Computed values

## Ga2O3 in the amorphous phase, H atom (neighbours Ga at 1.69 Å (which has 4 O), Ga at 1.93 Å (3 O), Ga at 2.06 Å (3 O); nearest O at 2.42 and 2.46 Å) at an O vacancy holding one H (charge 0; as H on metal; the missing O was bonded to 3 Ga; nearest metals Ga at 1.6 Å, Ga at 1.8 Å, Ga at 2.0 Å, Ga at 3.2 Å and Ga at 3.4 Å)
HSE06 on r2SCAN geometries results
remark: not checked against measurements; a learned potential made the glass; this form is never the stable one in HSE06
isotropic hyperfine coupling a_iso(¹H): 136 MHz
smallest-magnitude eigenvalue of the ¹H hyperfine matrix: 121 MHz
¹H HFCC (intermediate-magnitude principal component): 124 MHz
¹H HFCC (largest-magnitude principal component): 162 MHz

## amorphous oxide of Ga and Zn in the atomic ratio 1:5, H atom (neighbours Zn at 1.59 Å (which has 3 O), Zn at 1.72 Å (3 O); nearest O at 2.45 and 2.66 Å) at interstitial H (charge 0; as H on metal; nearest metals Zn at 1.6 Å, Zn at 1.7 Å, Zn at 2.6 Å, Zn at 2.7 Å and Ga at 3.3 Å)
LAK on r2SCAN geometries results
remark: a learned potential made the glass; the structure isn't a minimum in HSE06; this form is never the stable one in HSE06
isotropic hyperfine coupling a_iso(¹H): 308 MHz
smallest-magnitude eigenvalue of the ¹H hyperfine matrix: 306 MHz
¹H HFCC (intermediate-magnitude principal component): 307 MHz
¹H HFCC (largest-magnitude principal component): 310 MHz

## amorphous In-Ga-Zn-O (In:Ga:Zn = 5:1:6), H atom (neighbours In at 1.78 Å (which has 4 O); nearest O at 2.45 and 2.47 Å) at an O vacancy holding one H (charge 0; as H on metal; the missing O was bonded to 2 In and 2 Zn; nearest metals In at 2.0 Å, Zn at 2.0 Å, In at 2.2 Å, Zn at 2.7 Å and Ga at 3.6 Å)
LAK on r2SCAN geometries results
remark: not checked against measurements; a learned potential made the glass; this form is never the stable one in HSE06
isotropic hyperfine coupling a_iso(¹H): 60.4 MHz
smallest-magnitude eigenvalue of the ¹H hyperfine matrix: 59.1 MHz
¹H HFCC (intermediate-magnitude principal component): 59.5 MHz
¹H HFCC (largest-magnitude principal component): 62.5 MHz

## amorphous InGaZnO4, H atom (neighbours Ga at 1.64 Å (which has 4 O), In at 2.07 Å (5 O); nearest O at 2.49 and 2.49 Å) at an O vacancy holding one H (charge 0; as H on metal; the missing O was bonded to 2 In, 1 Ga and 1 Zn; nearest metals Ga at 2.1 Å, In at 2.2 Å, Zn at 2.3 Å, In at 2.3 Å and Zn at 3.3 Å)
r2SCAN meta-GGA results
remark: not checked against measurements; a learned potential made the glass; the structure isn't a minimum in HSE06; it may ionize in a larger cell; this form is never the stable one in HSE06
isotropic hyperfine coupling a_iso(¹H): 36.4 MHz
smallest-magnitude eigenvalue of the ¹H hyperfine matrix: 30.5 MHz
¹H HFCC (intermediate-magnitude principal component): 31.4 MHz
¹H HFCC (largest-magnitude principal component): 47.3 MHz